formula, case, functional, remark, isotropic hyperfine interaction with the ²⁹Si nucleus [MHz], b(²⁹Si) (A∥ = a + 2b) [MHz]
4H-SiC, "nearest-neighbor B(C)–S(C) pair, 4H polytype, charge 0, spin 1/2, on the hexagonal site of C and the quasi-cubic site of C, about C1 symmetry, nucleus: Si with 3 C at 1.84 Å and 1 S at 2.28 Å, with the most spin", r2SCAN on HSE06 geometries, probably depends on the cell's size; the isotropic part lacks core polarization, -55.6, -27.6